DyPtSi in Pnma by r2SCAN -> unscreened plasma energy of free electrons 4.15 eV, least unscreened plasma energy over polarisations 3.46 eV, lowest plasmon 16.72 eV, sunlight absorbed by an opaque piece 49 %, daylight through a 10 nm film 34 %, width of hyperbolic range 0.00 eV
NiRh3Ga4 in Fmmm by r2SCAN -> unscreened plasma energy of free electrons 5.73 eV, least unscreened plasma energy over polarisations 4.39 eV, lowest plasmon 18.92 eV, sunlight absorbed by an opaque piece 43 %, daylight through a 10 nm film 32 %, width of hyperbolic range 0.00 eV
Y2In3Sn3 in Pmmm by r2SCAN -> unscreened plasma energy of free electrons 6.47 eV, lowest plasmon 12.95 eV, plasmonic quality −ε1/ε2 at 633 nm 0.68, sunlight absorbed by an opaque piece 25 %, daylight through a 10 nm film 18 %, width of hyperbolic range 0.00 eV
ordered Hf2In0.5Al0.5 in C2/m by r2SCAN -> unscreened plasma energy of free electrons 3.37 eV, least unscreened plasma energy over polarisations 2.35 eV, lowest plasmon 15.95 eV, sunlight absorbed by an opaque piece 44 %, daylight through a 10 nm film 24 %, width of hyperbolic range 0.00 eV
Sr2Pt3ZnGe4 in P-4m2 by r2SCAN -> unscreened plasma energy of free electrons 4.93 eV, least unscreened plasma energy over polarisations 3.69 eV, lowest plasmon 13.76 eV, plasmonic quality −ε1/ε2 at 633 nm 0.44, sunlight absorbed by an opaque piece 38 %, daylight through a 10 nm film 36 %
Y2PdPt3Si4 in P-4m2 by r2SCAN -> unscreened plasma energy of free electrons 4.85 eV, least unscreened plasma energy over polarisations 3.74 eV, lowest plasmon 18.24 eV, plasmonic quality −ε1/ε2 at 633 nm 0.31, sunlight absorbed by an opaque piece 43 %, daylight through a 10 nm film 41 %
VW2 in Fmmm by r2SCAN -> unscreened plasma energy of free electrons 6.81 eV, least unscreened plasma energy over polarisations 6.59 eV, lowest plasmon 10.71 eV, plasmonic quality −ε1/ε2 at 633 nm 0.08, sunlight absorbed by an opaque piece 37 %, daylight through a 10 nm film 19 %
VNiGa2 in P4/mmm by r2SCAN -> unscreened plasma energy of free electrons 2.96 eV, lowest plasmon 17.20 eV, sunlight absorbed by an opaque piece 47 %, daylight through a 10 nm film 21 %, width of hyperbolic range 0.00 eV, mean interband ε2 from 800 to 2500 nm 31
Ni3Rh2 in R-3m by r2SCAN -> unscreened plasma energy of free electrons 6.82 eV, least unscreened plasma energy over polarisations 5.70 eV, plasmonic quality −ε1/ε2 at 633 nm 0.69, sunlight absorbed by an opaque piece 23 %, daylight through a 10 nm film 14 %, width of hyperbolic range 0.00 eV
Ag3Au5 in Pmm2 by r2SCAN -> unscreened plasma energy of free electrons 7.92 eV, least unscreened plasma energy over polarisations 7.64 eV, plasmonic quality −ε1/ε2 at 633 nm 5.7, sunlight absorbed by an opaque piece 18 %, daylight through a 10 nm film 63 %, width of hyperbolic range 0.00 eV
B11 TiAu by r2SCAN -> unscreened plasma energy of free electrons 4.07 eV, least unscreened plasma energy over polarisations 3.01 eV, lowest plasmon 12.47 eV, sunlight absorbed by an opaque piece 44 %, daylight through a 10 nm film 20 %, width of hyperbolic range 0.01 eV
Ti3Ru4In in R-3m by r2SCAN -> unscreened plasma energy of free electrons 3.74 eV, lowest plasmon 13.78 eV, sunlight absorbed by an opaque piece 44 %, daylight through a 10 nm film 11 %, width of hyperbolic range 0.00 eV, mean interband ε2 from 800 to 2500 nm 16
LaCu4In8 in I4/mmm by r2SCAN -> unscreened plasma energy of free electrons 4.96 eV, lowest plasmon 11.97 eV, plasmonic quality −ε1/ε2 at 633 nm 0.71, sunlight absorbed by an opaque piece 26 %, daylight through a 10 nm film 15 %, width of hyperbolic range 0.00 eV
Sc2NiRh in P4/mmm by r2SCAN -> unscreened plasma energy of free electrons 5.71 eV, least unscreened plasma energy over polarisations 5.10 eV, lowest plasmon 12.57 eV, plasmonic quality −ε1/ε2 at 633 nm 0.39, sunlight absorbed by an opaque piece 41 %, daylight through a 10 nm film 50 %
Zr3Rh4In in Pmma by r2SCAN -> unscreened plasma energy of free electrons 3.53 eV, least unscreened plasma energy over polarisations 2.33 eV, lowest plasmon 12.58 eV, sunlight absorbed by an opaque piece 46 %, daylight through a 10 nm film 31 %, width of hyperbolic range 0.00 eV
Y2MgAl2 in P4/mbm by r2SCAN -> unscreened plasma energy of free electrons 3.39 eV, least unscreened plasma energy over polarisations 3.22 eV, lowest plasmon 12.93 eV, plasmonic quality −ε1/ε2 at 633 nm 0.23, sunlight absorbed by an opaque piece 41 %, daylight through a 10 nm film 32 %
BaRuIn2Ga in P4/mmm by r2SCAN -> unscreened plasma energy of free electrons 2.83 eV, least unscreened plasma energy over polarisations 2.62 eV, lowest plasmon 11.58 eV, interband onset 0.56 eV, sunlight absorbed by an opaque piece 57 %, daylight through a 10 nm film 25 %
InSn2 in C2/m by r2SCAN -> unscreened plasma energy of free electrons 9.83 eV, least unscreened plasma energy over polarisations 9.12 eV, lowest plasmon 12.45 eV, plasmonic quality −ε1/ε2 at 633 nm 1.7, sunlight absorbed by an opaque piece 12 %, daylight through a 10 nm film 11 %
Ta2NbIn in P4/mmm by r2SCAN -> unscreened plasma energy of free electrons 3.80 eV, least unscreened plasma energy over polarisations 3.45 eV, lowest plasmon 19.31 eV, sunlight absorbed by an opaque piece 41 %, daylight through a 10 nm film 17 %, width of hyperbolic range 0.00 eV
Ag3Sn in P-6m2 by r2SCAN -> unscreened plasma energy of free electrons 8.68 eV, least unscreened plasma energy over polarisations 7.74 eV, lowest plasmon 9.43 eV, plasmonic quality −ε1/ε2 at 633 nm 2.3, sunlight absorbed by an opaque piece 15 %, daylight through a 10 nm film 31 %
TiV5Mn4 in P4/mmm by r2SCAN -> unscreened plasma energy of free electrons 3.88 eV, least unscreened plasma energy over polarisations 2.70 eV, lowest plasmon 15.70 eV, sunlight absorbed by an opaque piece 45 %, daylight through a 10 nm film 24 %, width of hyperbolic range 0.00 eV
ThCu4Si3 in P4/mmm by r2SCAN -> unscreened plasma energy of free electrons 5.12 eV, least unscreened plasma energy over polarisations 3.84 eV, lowest plasmon 16.20 eV, sunlight absorbed by an opaque piece 44 %, daylight through a 10 nm film 23 %, width of hyperbolic range 0.00 eV
Ca5MgCu2 in Immm by r2SCAN -> unscreened plasma energy of free electrons 3.21 eV, least unscreened plasma energy over polarisations 2.93 eV, lowest plasmon 9.57 eV, plasmonic quality −ε1/ε2 at 633 nm 1.6, sunlight absorbed by an opaque piece 26 %, daylight through a 10 nm film 51 %
Sc2PdPt3Si4 in P-4m2 by r2SCAN -> unscreened plasma energy of free electrons 4.62 eV, least unscreened plasma energy over polarisations 4.34 eV, lowest plasmon 19.06 eV, sunlight absorbed by an opaque piece 45 %, daylight through a 10 nm film 33 %, width of hyperbolic range 0.00 eV